compound  symmetry  system  theory  remark  result
Ga on Sn's site in free-standing monolayer SnS (puckered)  -  -  HSE  such values missed their lab check  (−/+) level relative to the valence band maximum 1.30 eV; (−/+) level's depth below the conduction band minimum 0.93 eV; ε(+1/-1) − E_vac -3.91 eV
C  Fd-3m, No. 227  sulfur at a substitutional site, minimum-energy configuration at every charge state  DD-r2SCAN  -  (0/+) level relative to the valence band maximum 3.97 eV; pressure coefficient of the (+1/0) charge transition level with respect to the valence band edge 2 meV/GPa; pressure derivative of the (+1/0) level depth below the conduction-band minimum 3 meV/GPa